DFT results

Compound	Space group	Theory	Result	measured
KFeSe2	I-4m2	DFT (r2SCAN)	density-of-states mass of the electrons 2.819 mₑ; electron mass in the lightest direction 1.457 mₑ; electron mass in the heaviest direction 13.667 mₑ; electrons' distance to the next band at their edge 0.44 eV; density-of-states mass of the holes 2.465 mₑ; hole mass in the lightest direction 0.632 mₑ	-
Mn₂Cs₃GeCl₉	P6₃/mmc, No. 194	r2SCAN+rVV10	density-of-states mass of the electrons 3.17 mₑ; electron mass in the lightest direction 3.01 mₑ; electron mass in the heaviest direction 5.35 mₑ; electrons' distance to the next band at their edge 0.05 eV; density-of-states mass of the holes 2.77 mₑ; hole mass in the lightest direction 1.36 mₑ	-
Cd₃LaTlSe₅	P3m1, No. 156	r2SCAN+rVV10	density-of-states mass of the electrons 0.25 mₑ; electron mass in the lightest direction 0.17 mₑ; electron mass in the heaviest direction 2.26 mₑ; electrons' distance to the next band at their edge 0.57 eV; density-of-states mass of the holes 2.26 mₑ; hole mass in the lightest direction 1.19 mₑ	-
Na3SbSe3	P213	DFT (r2SCAN)	density-of-states mass of the electrons 6.72 mₑ; electron mass in the lightest direction 1.53 mₑ; electron mass in the heaviest direction 1.53 mₑ; electrons' distance to the next band at their edge 0.00 eV; density-of-states mass of the holes 14.04 mₑ; hole mass in the lightest direction 5.60 mₑ	-
molybdenum(VI) oxide	P2₁/c, No. 14	r2SCAN+D4	density-of-states mass of the electrons 1.40 mₑ; electrons' least distance to the next band, among the states near their edge 0.02 eV; electron mass in the lightest direction 0.72 mₑ; electron mass in the heaviest direction 1.56 mₑ; electrons' distance to the next band at their edge 0.30 eV; density-of-states mass of the holes 5.85 mₑ	-
ThTe2I2	C2/m	DFT (r2SCAN)	density-of-states mass of the electrons 1.44 mₑ; electron mass in the lightest direction 0.13 mₑ; electron mass in the heaviest direction 4.56 mₑ; electrons' distance to the next band at their edge 1.02 eV; density-of-states mass of the holes in r2SCAN 3.50 mₑ; hole mass in the lightest direction 0.67 mₑ	-
baddeleyite-type scandium oxyfluoride	-	DFT (r2SCAN)	density-of-states mass of the electrons 3.49 mₑ; electron mass in the lightest direction 2.58 mₑ; electron mass in the heaviest direction 4.94 mₑ; electrons' distance to the next band at their edge 0.23 eV; density-of-states mass of the holes 8.42 mₑ; hole mass in the lightest direction 0.77 mₑ	-
alpha-strontium hafnium selenide	-	r2SCAN+rVV10	density-of-states mass of the electrons 0.65 mₑ; electron mass in the lightest direction 0.25 mₑ; electron mass in the heaviest direction 1.44 mₑ; electrons' distance to the next band at their edge 0.27 eV; density-of-states mass of the holes 0.49 mₑ; hole mass in the lightest direction 0.27 mₑ	-
Ca3BiBr3	Pm-3m	r2SCAN+rVV10	density-of-states mass of the electrons 1.28 mₑ; electron mass in the lightest direction 0.53 mₑ; electron mass in the heaviest direction 0.53 mₑ; electrons' distance to the next band at their edge 0.00 eV; density-of-states mass of the holes 0.91 mₑ; hole mass in the lightest direction 0.47 mₑ	-
HfSBr₂	Immm, No. 71	r2SCAN+rVV10	density-of-states mass of the electrons 1.13 mₑ; electron mass in the lightest direction 0.31 mₑ; electron mass in the heaviest direction 4.70 mₑ; electrons' distance to the next band at their edge 0.98 eV; density-of-states mass of the holes 1.88 mₑ; hole mass in the lightest direction 0.29 mₑ	-
normal spinel magnesium orthostannate	Fd3̄m, No. 227	DFT (r2SCAN)	density-of-states mass of the electrons 0.31 mₑ; electron mass in the lightest direction 0.32 mₑ; electron mass in the heaviest direction 0.32 mₑ; electrons' distance to the next band at their edge 2.12 eV; density-of-states mass of the holes 7.87 mₑ; hole mass in the lightest direction 2.37 mₑ	-
NbS₂Br₂	P1̄, No. 2	r2SCAN+D4	density-of-states mass of the electrons 3.02 mₑ; electrons' least distance to the next band, among the states near their edge 0.42 eV; electron mass in the lightest direction 0.74 mₑ; electron mass in the heaviest direction 17.59 mₑ; electrons' distance to the next band at their edge 0.61 eV; density-of-states mass of the holes 5.22 mₑ	-
silicon diiodide	P3̄m1, No. 164	r2SCAN+rVV10	density-of-states mass of the electrons 0.43 mₑ; electron mass in the lightest direction 0.25 mₑ; electron mass in the heaviest direction 1.66 mₑ; electrons' distance to the next band at their edge 0.42 eV; density-of-states mass of the holes 4.70 mₑ; hole mass in the lightest direction 0.89 mₑ	-
Cu3In3Te4I4	P-4	r2SCAN+rVV10	density-of-states mass of the electrons 0.16 mₑ; electron mass in the lightest direction 0.15 mₑ; electron mass in the heaviest direction 0.23 mₑ; electrons' distance to the next band at their edge 0.48 eV; density-of-states mass of the holes 2.01 mₑ; hole mass in the lightest direction 0.62 mₑ	-
InMg₂LiS₄	P2/m, No. 10	DFT (r2SCAN)	density-of-states mass of the electrons 0.29 mₑ; electron mass in the lightest direction 0.22 mₑ; electron mass in the heaviest direction 0.34 mₑ; electrons' distance to the next band at their edge 3.43 eV; density-of-states mass of the holes 3.48 mₑ; hole mass in the lightest direction 0.67 mₑ	-
Li₂BiO₃H	Pm, No. 6	r2SCAN+D4	density-of-states mass of the electrons 0.64 mₑ; electrons' least distance to the next band, among the states near their edge 3.07 eV; electron mass in the lightest direction 0.20 mₑ; electron mass in the heaviest direction 5.53 mₑ; electrons' distance to the next band at their edge 3.19 eV; density-of-states mass of the holes 1.63 mₑ	-
RhFeLa₂O₆	R3̄, No. 148	r2SCAN+U	density-of-states mass of the electrons 7.46 mₑ; electrons' least distance to the next band, among the states near their edge 0.04 eV; electron mass in the lightest direction 3.02 mₑ; electron mass in the heaviest direction 3.67 mₑ; electrons' distance to the next band at their edge 0.17 eV; density-of-states mass of the holes 4.87 mₑ	-
α-germanium telluride	R3m, No. 160	r2SCAN+D4	density-of-states mass of the electrons 0.87 mₑ; electrons' least distance to the next band, among the states near their edge 0.21 eV; electron mass in the lightest direction 0.11 mₑ; electron mass in the heaviest direction 0.36 mₑ; electrons' distance to the next band at their edge 0.28 eV; density-of-states mass of the holes 1.01 mₑ	-
silver iodide	Cmcm, No. 63	r2SCAN+rVV10	density-of-states mass of the electrons 0.21 mₑ; electron mass in the lightest direction 0.19 mₑ; electron mass in the heaviest direction 0.28 mₑ; electrons' distance to the next band at their edge 0.94 eV; density-of-states mass of the holes 0.91 mₑ; hole mass in the lightest direction 0.34 mₑ	AgI (phase not stated): electron mass 0.53 m_e (weighted average over directions)
strontium arsenate	R3̄m, No. 166	DFT (r2SCAN)	density-of-states mass of the electrons 0.43 mₑ; electron mass in the lightest direction 0.43 mₑ; electron mass in the heaviest direction 0.44 mₑ; electrons' distance to the next band at their edge 1.16 eV; density-of-states mass of the holes 6.15 mₑ; hole mass in the lightest direction 2.05 mₑ	-
AgTaO3	Pm-3m	r2SCAN+rVV10	density-of-states mass of the electrons 0.376 mₑ; electron mass in the lightest direction 0.39 mₑ; electron mass in the heaviest direction 0.39 mₑ; electrons' distance to the next band at their edge 0.32 eV; density-of-states mass of the holes 4.131 mₑ; hole mass in the lightest direction 1.921 mₑ	-
PbSnI4	Pmc21	DFT (r2SCAN)	density-of-states mass of the electrons 0.47 mₑ; electron mass in the lightest direction 0.28 mₑ; electron mass in the heaviest direction 1.67 mₑ; electrons' distance to the next band at their edge 0.22 eV; density-of-states mass of the holes 1.13 mₑ; hole mass in the lightest direction 0.76 mₑ	-
AgLuS2	I41md	DFT (r2SCAN)	density-of-states mass of the electrons 0.29 mₑ; electron mass in the lightest direction 0.24 mₑ; electron mass in the heaviest direction 0.33 mₑ; electrons' distance to the next band at their edge 0.41 eV; density-of-states mass of the holes 1.91 mₑ; hole mass in the lightest direction 0.43 mₑ	-
In₄Cd₅Ag₂Se₁₂	I222, No. 23	r2SCAN+rVV10	density-of-states mass of the electrons 0.10 mₑ; electron mass in the lightest direction 0.11 mₑ; electron mass in the heaviest direction 0.11 mₑ; electrons' distance to the next band at their edge 2.00 eV; density-of-states mass of the holes 2.16 mₑ; hole mass in the lightest direction 0.96 mₑ	-
stannite copper manganese tin selenide	-	DFT (r2SCAN)	density-of-states mass of the electrons 0.08 mₑ; electron mass in the lightest direction 0.10 mₑ; electron mass in the heaviest direction 0.11 mₑ; electrons' distance to the next band at their edge 1.38 eV; density-of-states mass of the holes 1.65 mₑ; hole mass in the lightest direction 0.91 mₑ	-
BiI₂Cl	Immm, No. 71	r2SCAN+rVV10	density-of-states mass of the electrons 1.24 mₑ; electron mass in the lightest direction 0.09 mₑ; electron mass in the heaviest direction 24.88 mₑ; electrons' distance to the next band at their edge 1.90 eV; density-of-states mass of the holes 2.51 mₑ; hole mass in the lightest direction 1.06 mₑ	-
BeGeN₂	P4̄m2, No. 115	DFT (r2SCAN)	density-of-states mass of the electrons 0.49 mₑ; electron mass in the lightest direction 0.32 mₑ; electron mass in the heaviest direction 0.89 mₑ; electrons' distance to the next band at their edge 0.13 eV; density-of-states mass of the holes 1.04 mₑ; hole mass in the lightest direction 0.78 mₑ	-
CaSi₂H₄I₂	C2/m, No. 12	DFT (r2SCAN)	density-of-states mass of the electrons 0.71 mₑ; electron mass in the lightest direction 0.15 mₑ; electron mass in the heaviest direction 2.79 mₑ; electrons' distance to the next band at their edge 0.64 eV; density-of-states mass of the holes 1.39 mₑ; hole mass in the lightest direction 0.19 mₑ	-
AuBaP	P2₁3, No. 198	r2SCAN+rVV10	density-of-states mass of the electrons 1.96 mₑ; electron mass in the lightest direction 0.52 mₑ; electron mass in the heaviest direction 0.52 mₑ; electrons' distance to the next band at their edge 0.00 eV; density-of-states mass of the holes 4.89 mₑ; hole mass in the lightest direction 0.90 mₑ	-
Zr₂N₂ICl	Pmmn, No. 59	r2SCAN+rVV10	density-of-states mass of the electrons 1.38 mₑ; electron mass in the lightest direction 0.33 mₑ; electrons' distance to the next band at their edge 0.00 eV; density-of-states mass of the holes 1.71 mₑ; hole mass in the lightest direction 0.18 mₑ; holes' distance to the next band at their edge 0.24 eV	-
α-cesium antimony chloride	P3̄m1, No. 164	r2SCAN+rVV10	density-of-states mass of the electrons 2.58 mₑ; electron mass in the lightest direction 0.63 mₑ; electron mass in the heaviest direction 0.98 mₑ; electrons' distance to the next band at their edge 0.22 eV; density-of-states mass of the holes 1.06 mₑ; hole mass in the lightest direction 0.52 mₑ	-
Sn₂Cs₂O₃	C2/c, No. 15	r2SCAN+rVV10	density-of-states mass of the electrons 0.41 mₑ; electron mass in the lightest direction 0.19 mₑ; electron mass in the heaviest direction 0.77 mₑ; electrons' distance to the next band at their edge 0.42 eV; density-of-states mass of the holes 0.31 mₑ; hole mass in the lightest direction 0.26 mₑ	-